formula; space group; case; functional; remark; result
CdRbCl3; Pnma; V_Rb, at the chemical potential limit most favorable to the defect; r²SCAN+rVV10 with HSE06 band edges; further charges may be stable; formation energy ΔEf with the Fermi level at the center of the bandgap 0.60 eV
A-type Y2O3; P-3m1; C_O, crystallographic site 1a located at 0, 0, 0; r²SCAN with HSE06 band edges; further charges may be stable; "ε(+4/+2) − Ev 2.42 eV; Ec − ε(+4/+2) 3.33 eV; ε(+2/+1) − Ev 2.70 eV; Ec − ε(+2/+1) 3.05 eV; ε(+1/0) − Ev 2.71 eV; Ec − ε(+1/0) 3.04 eV"